Calculated properties

Calculations on orthorhombic CdSTe4 in Pmn21, #31 with DFT (PBEsol) yield a computed bandgap energy of 0.00 eV. With HSE06@PBE, we obtain for tetragonal SnSi2C3 in I-4m2, #119 (under biaxial strain of -1.2% in the (001) plane) a computed bandgap energy of 1.83 eV. With DFT-LDA, we obtain for a 2D sheet of GeSb2S4 (remark: doubtful: the gap is so narrow that the bands may be crossed or inverted) a computed bandgap energy of 0.09 eV. Calculations on zinc-blende boron monophosphide in F-43m, #216 (uniaxial ε_[111] = +3%, ε_⊥ = 0) with HSE06@PBE yield a computed bandgap energy of 1.93 eV. As measured, unstrained BP (zinc blende, F-43m) has a band gap of 2.02 eV (single crystal, 298 K, indirect, photo-emf at Au contact).